Computed values

compound; symmetry; system; theory; relative energy E_rel vs. the CsCl-type polymorph [meV atom⁻¹]
B2 WMo; -; starting from the P4/mmm structure; revPBE; 2.41
FePt; R-3m; -; EAM (force field); 50.80
TlCl; Cmcm, #63; -; SCAN; -4.44
NbRu; R3̄m, #166; -; SevenNet-l3i5 (machine-learned potential); 196.0